Crystal & Symmetry & Functional & Modulus of rigidity (Hill average) [GPa] & Young's modulus (Voigt–Reuss–Hill average) [GPa] & Highest phonon frequency at q = 0 for the cell used in the calculation [1/cm] & Excess enthalpy over a mechanical mixture of C2/m Y₂Fe₂CSi₂ and C2/m La₂Fe₂CSi₂ [meV/atom] & Poisson's ratio ν_H in the Hill approximation & Speed of sound (longitudinal, polycrystalline) [km s⁻¹] \\
\hline
LaYFe₂CSi₂ & #8 & PET-OMat-S (machine-learned potential) & 61.04 & 153.1 & 822.1 & 22.10 & 0.254 & 5.619 \\